First-principles data

Task: estimate the LAK on r²SCAN geometries result for a Ga atom (neighbours O at 1.81, 1.88, 2.14 and 2.14 Å; H at 1.65 Å; nearest metal Zn at 2.94 Å; 1.65 Å from the defect) at an O vacancy holding one H (charge +1; as H on metal; the missing O was bonded to 2 In, 1 Ga and 1 Zn; nearest metals Ga at 1.7 Å, In at 2.2 Å, In at 2.5 Å, Zn at 2.5 Å and Ga at 3.2 Å) in amorphous In-Ga-Zn oxide (In:Ga:Zn = 2:1:3) (remark: such values missed their lab check; a learned potential made the glass).
Answer: C_Q (e²qQ/h) of ⁷¹Ga -27.7 MHz and quadrupolar asymmetry 0.66